DFT results

1. double perovskite ReInSr2O6: DFT (r2SCAN) heat of formation -2.39 eV/atom
2. TiCrPb2O6 (I4mm): DFT (r2SCAN) cell volume per atom 12.9 Å³ per atom